{"formula": "hexagonal NbNaSe₂", "sg": "P6₃/mmc, #194", "xc": "r2SCAN+rVV10", "theoretical density [g/cm³]": 5.64, "ΔE vs. competing phases [meV atom⁻¹]": -41, "E_coh [eV atom⁻¹]": 4.53}
{"formula": "cubic TlDy", "sg": "Pm3̄m, #221", "xc": "DFT (r2SCAN)", "theoretical density [g/cm³]": 11.40, "ΔE vs. competing phases [meV atom⁻¹]": 20, "DOS(E_F) [per eV per atom]": 0.69}